Calculated properties

With LAK on r2SCAN+rVV10 geometries, we obtain for 2H-MoSe₂:Ta (P63/mmc, [Ta] = 6.7×10²⁰ cm⁻³, 4.17% of Mo sites) (bulk layered compound, periodic impurities in the neutral charge state, lattice vectors from r2SCAN+rVV10 before doping, SOC off) (remark: not checked against measurements) a band velocity relative to the undoped band's (corrected for the array's band folding, at the Fermi surface) of 0.92, a spectral weight kept by the unfolded band (at the Fermi surface) of 78 %, a share of the band on Ta (at the Fermi surface) of 5.4 % and a share of the band on the replaced atom before doping (at the Fermi surface) of 3.2 %.
Calculations on heavily doped β-Ga₂O₃ (C2/m) in which Sb occupies 2.5% of the Ga positions (N_Sb = 9.5×10²⁰ cm⁻³) (neutral dopants periodically arranged on Cs sites with 6-fold oxygen coordination, undoped lattice constants from r2SCAN, SOC omitted) with r2SCAN (remark: not checked against measurements) yield a band velocity relative to the undoped band's (corrected for the array's band folding, conduction band, at the level that one electron per dopant would reach) of 0.93, a spectral weight kept by the unfolded band (conduction band, at the level that one electron per dopant would reach) of 84 %, a share of the band on Sb (conduction band, at the level that one electron per dopant would reach) of 2.9 % and a share of the band on the replaced atom before doping (conduction band, at the level that one electron per dopant would reach) of 1.3 %.
With LAK on r2SCAN geometries, we obtain for InAs (F-43m) at a substitutional S doping level of 5.6×10²⁰ cm⁻³ (As-site dopant fraction x = 3.12%) (without spin-orbit coupling, r2SCAN+rVV10 cell size and shape kept as before doping, periodically spaced neutral dopants) (remark: not checked against measurements) a band velocity relative to the undoped band's (corrected for the array's band folding, at the Fermi surface) of 0.97, a spectral weight kept by the unfolded band (at the Fermi surface) of 89 %, a share of the band on S (at the Fermi surface) of 1.9 % and a share of the band on the replaced atom before doping (at the Fermi surface) of 1.2 %.
With LAK on r2SCAN geometries, we obtain for InAs (F-43m) at a substitutional Cd doping level of 5.6×10²⁰ cm⁻³ (In-site dopant fraction x = 3.12%) (without spin-orbit coupling, r2SCAN+rVV10 cell size and shape kept as before doping, periodically spaced neutral dopants) (remark: not checked against measurements) a band velocity relative to the undoped band's (corrected for the array's band folding, at the Fermi surface) of 0.99, a spectral weight kept by the unfolded band (at the Fermi surface) of 94 %, a share of the band on Cd (at the Fermi surface) of 2.6 % and a share of the band on the replaced atom before doping (at the Fermi surface) of 0.8 %.
With r2SCAN, we obtain for silicon (space group Fd-3m) substitutionally doped with boron to 9.2×10²⁰ atoms/cm³ (1.85 atomic percent) (neutral dopants in a periodic supercell, undoped r2SCAN lattice parameters, without SOC) (remark: not checked against measurements) a band velocity relative to the undoped band's (corrected for the array's band folding, at the Fermi surface) of 1, a spectral weight kept by the unfolded band (at the Fermi surface) of 99 %, a share of the band on B (at the Fermi surface) of 2.6 % and a share of the band on the replaced atom before doping (at the Fermi surface) of 1.9 %.
Calculations on ZnO (space group P6_3mc) doped with 5.9×10²⁰ cm⁻³ of Ga replacing 1.39% of the Zn atoms (neutral dopants in a periodic supercell, undoped r2SCAN lattice parameters, without SOC) with r2SCAN (remark: not checked against measurements) yield a band velocity relative to the undoped band's (corrected for the array's band folding, at the Fermi surface) of 1, a spectral weight kept by the unfolded band (at the Fermi surface) of 99 %, a share of the band on Ga (at the Fermi surface) of 1.1 % and a share of the band on the replaced atom before doping (at the Fermi surface) of 0.6 %.
With TASK on r2SCAN geometries, we obtain for In₂O₃ (Ia-3) at a substitutional Sc doping level of 1.9×10²¹/cm³ (6.25% of In positions) (neutral impurity under periodic boundary conditions, site surrounded by 6 O, site-symmetry group 2, cell held at the undoped r2SCAN lattice, without spin-orbit coupling) (remark: not checked against measurements; another form is close in energy, and other methods may prefer it) a band velocity relative to the undoped band's (corrected for the array's band folding, conduction band, at the level that one electron per dopant would reach) of 0.97, a spectral weight kept by the unfolded band (conduction band, at the level that one electron per dopant would reach) of 95 %, a share of the band on Sc (conduction band, at the level that one electron per dopant would reach) of 1.5 % and a share of the band on the replaced atom before doping (conduction band, at the level that one electron per dopant would reach) of 3.3 %.
With TASK on r2SCAN geometries, we obtain for Si3Ge (P-4m2) with P on 6.25% of the Ge sites (7.5×10²⁰ cm⁻³) (ordered alloy, periodic array of neutral dopants, at the undoped r2SCAN lattice, no spin-orbit coupling) (remark: not checked against measurements) a band velocity relative to the undoped band's (corrected for the array's band folding, at the Fermi surface) of 0.98, a spectral weight kept by the unfolded band (at the Fermi surface) of 96 %, a share of the band on P (at the Fermi surface) of 3.8 % and a share of the band on the replaced atom before doping (at the Fermi surface) of 1.6 %.